Computed values

We ran r2SCAN on LiAl2NbO6 in R3 and found that its E_f is -2.99 eV per atom.
In the lab, SrH2 (Pnma) shows a formation enthalpy of -180.5 kJ/mol (298 K). We ran r2SCAN on SrH2 in Fm-3m and found that its E_f is -0.63 eV per atom.